First-principles data

| formula | space group | case | method | remark | result |
|---|---|---|---|---|---|
| monoclinic ZrTiSi2Ge2 | P2 | - | r2SCAN meta-GGA | - | DOS within ~0.4 eV of E_F 0.332 states/eV per atom |
| hexagonal InAl3C3 | P-6m2 | neutral aluminum-on-indium antisite defect (Al_In), cell size N_atoms = 28 | DFT (PBEsol) | - | DOS within ~0.4 eV of E_F 0.233 states/eV per atom |
| L12 NiPt3 | Pm-3m | - | DFT (PBE) | not the ground state | DOS within ~0.4 eV of E_F 1.505 states/eV per atom; spin polarization P close to the Fermi level -28.69 %; maximum atom-resolved spin moment 0.640 μB; direction-averaged Drude plasma frequency 6.952 eV; orientation-averaged ρλ product 4.495 10⁻¹⁶ Ω m²; ΔH_mix from the Fm-3m end members Ni and Pt -68.13 meV atom⁻¹ |
| monoclinic LiAgTa2Te6 | C2/m | neutral tellurium monovacancy (V_Te) (next to 2 Li, 3 Ta and 7 Te), cell size N_atoms = 30 | DFT (PBE) | - | DOS within ~0.4 eV of E_F 0.293 states/eV per atom |